Computed values

PBEsol (partly with r²SCAN force constants) + T-matrix and Boltzmann transport predicts that a P atom occupying an Al lattice site (P_Al) in sapphire (Al2O3) (1 × 10²⁰ neutral defects per cubic centimeter) (remark: the same calculation in r2SCAN missed its lab check) has an average inverse relaxation time for phonon-defect scattering at 2 THz (mass term only) of 0.0018 ns⁻¹, an average inverse relaxation time for phonon-defect scattering at 3 THz (mass term only) of 0.010 ns⁻¹, an average inverse relaxation time for phonon-defect scattering at 4 THz (mass term only) of 0.037 ns⁻¹, an average inverse relaxation time for phonon-defect scattering at 6 THz (mass term only) of 0.35 ns⁻¹, an average inverse relaxation time for phonon-defect scattering at 8 THz (mass term only) of 2.0 ns⁻¹ and an average inverse relaxation time for phonon-defect scattering at 12 THz (mass term only) of 2.6 ns⁻¹.
r²SCAN+rVV10 with HSE06 band edges predicts that an Y atom occupying a Sb lattice site (Y_Sb) in orthorhombic Sb2Se3 [Pnma, orthorhombic] (Wyckoff position 4c, coordinated by 6 Se at an average distance of 2.95 Å, most favourable growth conditions, Δμ_Y = -4.77 eV and Δμ_Sb = 0 eV relative to the elemental phases) (remark: not checked against measurements) has an E_f(q = +2, EF = E_VBM) of -0.28 eV, an E_f(q = +1, EF = E_VBM) of 0.28 eV, an E_f(q = 0, EF = E_VBM) of 0.26 eV, an E_f(q = -1, EF = E_VBM) of 1.86 eV, an E_f(q = -2, EF = E_VBM) of 2.84 eV and a midgap formation energy of 0.26 eV.